Calculated properties

| Formula | Symmetry | System | Functional | Result | experiment |
|---|---|---|---|---|---|
| PbZrO3 | Amm2 | - | GGA-PBE | lowest zone-center optical phonon frequency (negative if imaginary) -66.74 cm^-1 | - |
| beta-GaS | P63/mmc | - | MACE-MPA-0+D3(BJ) (machine-learned potential) | lowest zone-center optical phonon frequency (negative if imaginary) 24.67 cm^-1 | - |
| CaTi2ZrO6 | Fm-3m | - | SevenNet-l3i5 (machine-learned potential) | lowest zone-center optical phonon frequency (negative if imaginary) -315.9 cm^-1 | - |
| hexagonal close-packed Zn | - | ε_[0001] = +1%, uniaxial | r²SCAN | lowest zone-center optical phonon frequency (negative if imaginary) 76.56 cm^-1 | - |
| paraguanajuatite (Bi₂Se₃) | - | +1.6% (0001) biaxial strain | PET-OMAD-S+D3(BJ) (machine-learned potential) | lowest zone-center optical phonon frequency (negative if imaginary) 48.08 cm^-1 | - |
| C11b WSi₂ | - | - | GGA-PBE | lowest zone-center optical phonon frequency (negative if imaginary) 252.2 cm^-1 | - |
| Fe₃Li | Pm-3m | - | PET-OMat-S (machine-learned potential) | lowest zone-center optical phonon frequency (negative if imaginary) 217.5 cm^-1 | - |
| InBiPBr | - | ultrathin sheet | MS2 | lowest zone-center optical phonon frequency (negative if imaginary) 59.80 cm^-1 | - |
| HfTiC₂ | Pmmn | - | PET-MAD-S 1.6 (machine-learned potential) | lowest zone-center optical phonon frequency (negative if imaginary) 128.8 cm^-1 | - |
| In₃GaSe₃S | P3m1 | - | MACE-MPA-0+D3(BJ) (machine-learned potential) | lowest zone-center optical phonon frequency (negative if imaginary) 21.25 cm^-1 | - |
| Hg2SnS3 | P-3m1 | on the lattice of Cd2SnS3 | PET-OMat-S (machine-learned potential) | lowest zone-center optical phonon frequency (negative if imaginary) -55.27 cm^-1 | - |
| HgZnTe₂ | R3m | - | r²SCAN | lowest zone-center optical phonon frequency (negative if imaginary) 26.86 cm^-1 | - |
| rock-salt InTe | - | -0.5% (001) biaxial strain | GGA-PBE | lowest zone-center optical phonon frequency (negative if imaginary) 70.73 cm^-1 | - |
| WNi₂Al | Fm-3m | at 12 gigapascals | GGA-PBEsol | lowest zone-center optical phonon frequency (negative if imaginary) 177.1 cm^-1 | - |
| BaSrTi₂O₆ | P4/mmm | ε_[001] = -0.75%, uniaxial | GGA-PBE | lowest zone-center optical phonon frequency (negative if imaginary) -189.1 cm^-1; mean electronic dielectric constant ε∞ 6.533; static refractive index n(0) averaged over directions 2.556 | Ba0.5Sr0.5TiO3 (alloy, Pm-3m): electronic permittivity = 5.37 (298 K, square of refractive index, film deposited at 0% OMR, refractive index squared), refractive index = 2.37 (film, at 600 nm, 298 K) |
| ZrS₂ | - | ultrathin sheet, uniaxial strain of -0.75% parallel to the shortest primitive vector | GGA-PBE | lowest zone-center optical phonon frequency (negative if imaginary) 144.4 cm^-1 | - |